Q: What does HSE06 with spin-orbit coupling where it matters, at 300 K give for BaGa2B2O7 (Cmcm)?
A: The n-type DOS effective mass m$_d$* at the HSE06 level is 0.44 m_e.

Task: estimate the HSE06 with spin-orbit coupling where it matters, at 300 K result for tetragonal double perovskite Sr$_2$GaSbO$_6$.
Answer: n-type DOS effective mass m$_d$* at the HSE06 level 0.29 m_e

Q: What does HSE06 give for the bismuth vanadium oxide Bi$_4$V$_2$O$_{11}$ (P2$_1$/c, #14)?
A: The n-type DOS effective mass m$_d$* at the HSE06 level is 1.09 m_e, the n-type Fermi surface complexity factor N$_v$*K* from HSE06 is 0.9, the smallest principal electron effective mass (HSE06) is 1.00 m_e, the m$_e$* (HSE06, heaviest direction) is 1.43 m_e, the minimum vertical separation between the two lowest conduction bands near the CBM (HSE06) is 0.05 eV and the assured n-type complexity factor calculated with the HSE06 hybrid functional is 0.9.

Task: estimate the HSE06 with spin-orbit coupling where it matters, at 300 K result for the titanium tin oxide Ti$_2$SnO$_6$ (P4$_2$/mnm, #136).
Answer: n-type DOS effective mass m$_d$* at the HSE06 level 1.30 m_e